| Compound | Space group | System | Functional | Remark | Result |
|---|---|---|---|---|---|
| α-cristobalite SiO2(101) surface with 4.9 single silanol groups per nm² | - | band of the C-C stretch of CH3 bonded to C (the lower in wavenumber of 2 such; 3 modes per cell) at the reacting site after the step O-H* + Hf(OiPr)4 → O-Hf(OiPr)3* + iPrOH, cell area 1.6 nm² | r2SCAN+rVV10 | such values missed their lab check in r2SCAN+rVV10; the product may have lower forms | position of the band's lowest-lying mode in the harmonic approximation 836 cm-1; highest harmonic frequency in the band 858 cm-1; harmonic infrared absorption frequency for surface-normal polarisation 847 cm-1; harmonic IR band position for light polarized parallel to the surface 842 cm-1 |
| perovskite SrZrO3 with 2 N for O and 1 O vacancy in 8 formula units | - | lowest arrangement found, stress-free, space group P1, pseudocubic axes a ≤ b ≤ c | PBEsol | not checked against measurements; the cell is polar, so this may be a frozen ferroelectric's response; includes local shifts around the defects | ionic polarization calculated from formal charges 4.2 μC cm⁻² |
| wurtzite-structure AlN containing 16.7 at.% beryllium and 16.7 at.% titanium relative to total cations | - | zero stress, one Al32Be8Ti8N48 SQS supercell, best unconstrained minimum-energy path found for switching 48 f.u. | HSE06 on r2SCAN+rVV10 geometries | - | computed energy band gap (at the transition state) 2.76 eV |
| adsorbate-free rutile-type GeO2(110) | - | ordered monolayer of the amine C4H11N (R-NH2 → RNH2*, R = butyl), 4.2 molecules per square nanometre, with 3 in the computational cell | r2SCAN+rVV10 on rev-vdW-DF2 geometries | this kind of calculation missed its lab check; sensitive to the slab's thickness; such changes were mostly too negative; not every molecule is bonded to the surface | work function change upon coating (vacuum level shift, no band bending) -2.95 eV |
| O interstitial defect in the vicinity of the monoclinic HfO2(001)/a-SiO2 interface | - | 5.1 Å into the monoclinic HfO2 from interface 2, bonded to 3 Hf + 1 O at charge +2, bonded to 3 Hf at charge -2 | HSE06 | one site in one model; the defect moves or rebonds away from this site; this method missed its lab check | U_eff (q = 0) 1.30 eV; U_eff (q = -1) -0.53 eV |
| Al(CH3CH(CH2)CH3)2(EtCp) adsorbed on Al-terminated Ni2Al3(10-11) | - | - | detailed balance with unit sticking on optB88-vdW//rev-vdW-DF2 | the same calculation in rev-vdW-DF2 missed its lab check on binding energies; an adsorbate's ring lies on the surface, and has nearly left its metal | log10 k_des(200 °C) in s⁻¹ -4.5; log10 k_des(300 °C) in s⁻¹ -0.2; log10 k_des(400 °C) in s⁻¹ 2.7 |
| cyclo[CH(O)CHCHCHCHCH]* → C6H6* + O* on W(110) | - | - | RPBE//rev-vdW-DF2 | not checked against measurements | Δ_rE for separately adsorbed species -1.91 eV |
| hydrogen interstitial defect in amorphous In-Ga-Mg oxide of metal composition In:Ga:Mg = 1:1:1 | - | site average | HISS | a learned potential made the glass; not checked against measurements; only 9 of 18 sites gave a value; a larger cell would probably lower r2SCAN's barrier at some sites | minimum barrier for a single hop converting M–H to hydroxyl, q = -1 1.34 eV |
| non-crystalline Ga-Zn oxide of metal composition Ga:Zn = 1:1 | - | Zn atom (bonded to 4 O; 3.23 Å from the defect) at an O vacancy holding two H (charge +2; as one H on metal and a hydroxyl; the missing O was bonded to 1 Ga and 2 Zn; nearest metals Ga at 1.7 Å, Zn at 2.1 Å, Zn at 2.1 Å, Zn at 2.9 Å and Zn at 3.8 Å) | r2SCAN | not checked against measurements; a learned potential made the glass; without the cell's charged background, about 0.2 eV higher per unit of positive charge; with the core hole its sign may differ | Zn 1s binding energy shift without final-state effects, relative to the Zn average in the defect-free film -0.30 eV; Zn 1s binding energy shift in the initial-state approximation, relative to the same atom without the defect 0.31 eV |
| amorphous Ga2O3 | - | O atom (bonded to 3 Ga; 2.50 Å from the defect) at interstitial H (charge -1; as a hydroxyl; nearest metals Ga at 2.4 Å, Ga at 2.4 Å, Ga at 2.5 Å, Ga at 3.0 Å and Ga at 3.2 Å) | LAK on r2SCAN geometries | such values missed their lab check; a learned potential made the glass; metals trap two of the electrons | C_Q(¹⁷O) 3.80 MHz |
| SiC | F-43m | Ti on Si's site at the C core of the 90° Shockley partial, Burgers vector 1/6⟨112⟩, line along ⟨110⟩, glide plane (111), core structure: glide set, with the double-period reconstruction, one defect per 12.3 Å of line | r2SCAN | - | distance between Ti and its closest neighboring atom at the core, charge 0 1.96 Å; Löwdin charge on Ti at the dislocation core in charge state 0 1.18 e; distance of the lowest-energy site from the dislocation core centre, charge state 0 0.7 Å; Voronoi excess volume, before segregation, of its most favourable core site at charge 0 5.1 % |
| short-circuited W(110)/Hf0.5Zr0.5O2(001)/W(110) capacitor with a polar Pca2_1 film | - | 8 cation planes thick, ordered alloy, bcc W strained to fit the film, abrupt single-domain model, polarization counted from cubic fluorite, with Nb in place of the metal of the electrode's first plane at its top interface, polarized toward the top interface, planes counted from the interface that the polarization points away from | r2SCAN+rVV10 | not checked against measurements | layer-projected DOS at the Fermi energy, cation layer 1 0.11 per eV per cation; layer-projected DOS at the Fermi energy, cation layer 2 0.0070 per eV per cation; layer-projected DOS at the Fermi energy, cation layer 3 0.00039 per eV per cation; layer-projected DOS at the Fermi energy, cation layer 4 3.9e-05 per eV per cation; layer-projected DOS at the Fermi energy, cation layer 5 0.00013 per eV per cation; layer-projected DOS at the Fermi energy, cation layer 6 0.0016 per eV per cation |
| the reaction POF3* → PF3* + O* on Rh(100) | - | - | r2SCAN+rVV10//rev-vdW-DF2 | the same calculation in rev-vdW-DF2 missed its lab check | forward activation barrier from the adsorbed reactant 0.22 eV; apparent activation barrier, referenced to the gas-phase reactant -0.84 eV |
| a-Y2Si2O7 | - | one N2 molecule | rev-vdW-DF2 on r2SCAN+rVV10 geometries | not checked against measurements; a learned potential made the glass; in some cells a lower path may be missing | gas permeation barrier, taken as the maximum insertion energy along the easiest path through the glass with respect to the free gas (median of 5 supercells) 3.24 eV; median diffusion activation energy E_D (5 cells, maximum along the most favourable pathway through the glass, measured from the most stable site) 2.63 eV |
| ordered Hf0.5Zr0.5O2 | No. 7 | Ga substitutional on Hf adjacent to an O vacancy defect, polar orthorhombic phase, Hf and Zr in alternate (001) planes, charge +2, spin 1/2, on the O site with 2 Hf and 1 Zr at a mean 2.11 Å, about C1 symmetry, nucleus: O with 2 Zr at 2.13 to 2.45 Å and 2 Hf at 2.18 to 2.25 Å, 2.79 Å from the atom with the most spin | HSE06 | - | principal component of A(¹⁷O) with the smallest absolute value -0.74 MHz; ¹⁷O A-tensor eigenvalue of intermediate magnitude -0.81 MHz; largest-magnitude principal value of the ¹⁷O hyperfine tensor -17.1 MHz; core-polarization contribution to the ¹⁷O isotropic hyperfine coupling constant 4.40 MHz |
| near-surface F out-diffusion in Pd(111) | - | the most weakly bound atom of an adsorbed layer of 5.0 F atoms/nm² (3 per cell), with the others left on the surface, from its most stable site 2.15 to 4.3 Å deep to that on the surface | RPBE on rescaled rev-vdW-DF2 geometries | not checked against measurements; a host atom moved far off its site; the saddle leads to a state with a displaced host atom | energy barrier for the entire pathway, neglecting zero-point vibrational energy 0.53 eV |
| otherwise H-passivated Si(001)-(2×1) surface | - | band of the Ge-N stretch of NH2 bonded to Ge (mixed with the wag of NH2 bonded to Ge; one mode per cell) at the reacting site after the step NH3(g) → NH2* + H* (at the two atoms of one dimer (bare Ge and bare Ge)), cell area 2.4 nm² | rev-vdW-DF2 | the product may have lower forms | avg. bond length (stretching bonds) 1.875 Å |
| wz-ZnO with a cation-site Be concentration of 8.33% | - | (0001) film, +3% biaxial strain, one Zn44Be4O48 SQS, single-domain | r2SCAN+rVV10 | - | clamped-ion piezoelectric stress constant e33 -0.56 C/m²; ion-relaxation contribution to e33 2.37 C/m²; C33 (clamped-ion) 282 GPa |
| reaction ZrF4* + AlH2* → AlH2F* + ZrF3* on D0₂₃-structured ZrAl3(110) with Al termination | - | - | harmonic transition-state theory on rev-vdW-DF2 | this method missed its lab check on barriers | log10 of the forward rate constant in s⁻¹ at 200 °C, per site at unit coverages 5.1; log10 of the forward rate constant in s⁻¹ at 300 °C, per site at unit coverages 6.5; log10 of the forward rate constant in s⁻¹ at 400 °C, per site at unit coverages 7.6; log10 of the reverse rate constant in s⁻¹ at 300 °C, per site at unit coverages 10.5 |
| layered hexagonal (held flat) GaN with Mg on 8.33% of the cation sites and Hf on 8.33% of the cation sites | - | clamped to the wurtzite phase's (0001) plane at -2% biaxial strain, one quasi-random Ga40Mg4Hf4N48 cell | HSE06 on r2SCAN+rVV10 geometries | not checked against measurements | energy referenced to the wurtzite film 548.0 meV per formula unit |
| aqueous-phase silicon–nitrogen bond hydrolysis assisted by NH3 in silicon nitride modeled as the Si(OH)3-NHSi(OH)3 cluster | - | 3 extra explicit H2O, [etchant] = 1 M, associative pathway | ωB97M-V/SMD//B3LYP-D4 | this method missed its lab check | electronic energy of the reactant complex relative to the isolated reactants -61.8 kJ mol⁻¹; E_elec rel. to isolated reactants (TS1, Si-O formation/H transfer) -18.6 kJ mol⁻¹; ΔE_elec of the first intermediate (adduct) vs. separated reactants -48.4 kJ mol⁻¹; electronic energy of the second transition state (hydrogen transfer) with respect to the isolated reactants -17.1 kJ mol⁻¹; electronic energy of the second intermediate (adduct) relative to the isolated reactants -67.9 kJ mol⁻¹; ΔE(TS3, Si–N cleavage) relative to isolated reactants -60.6 kJ mol⁻¹ |
| non-crystalline In-Zn oxide of metal composition In:Zn = 1:5 | - | O atom (bonded to 1 In and 3 Zn at 1.94 to 2.06 Å), quenched sample no. 4, free of defects | r2SCAN | such values missed their lab check; a learned potential made the glass | C_Q(¹⁷O) 1.48 MHz; EFG asymmetry parameter η 0.58 |
| reaction Al(N(CH3)2)2(Cp)* → Al(N(CH3)2)(Cp)* + N(CH3)2* on Al/Cu-terminated η2-CuAl(001) (axes b < c < a) | - | - | r2SCAN+rVV10//rev-vdW-DF2 | the same calculation in rev-vdW-DF2 missed its lab check; an adsorbate's ring lies on the surface, and has nearly left its metal | forward activation barrier from the adsorbed reactant 0.75 eV |
| Sc-N bond breaking by HCl(aq) in ScN modeled as a ScF2(H2O)-NHSc(OH)2(H2O) cluster | - | explicit solvation by 3 extra waters, 1 molar etchant in preassociated form, bond from metal to entering group formed first | PBE0-D3(BJ)/SMD//B3LYP-D4 | this method missed its lab check; includes the metal's uptake of water; the metal may hold too few waters; forms with a further bridge, which can be much lower, were left out | Gibbs energy change ΔG for forming the prereaction complex from the separated reactants at 25 °C -108.4 kJ mol⁻¹; activation free energy from the separated reactants to the first transition state (Sc–Cl bond formation) at 25 °C -83.4 kJ mol⁻¹; Gibbs free energy of the intermediate (bond intact, new non-water ligand on the metal) relative to the separated reactants at 25 °C -108.1 kJ mol⁻¹; free-energy change from the separated reactants to the second transition state (Sc–N bond scission accompanied by hydrogen transfer) at 25 °C -58.3 kJ mol⁻¹; relative free energy of the product complex (PC) at 25 °C, with the sum of the isolated reactants set to zero -166.9 kJ mol⁻¹ |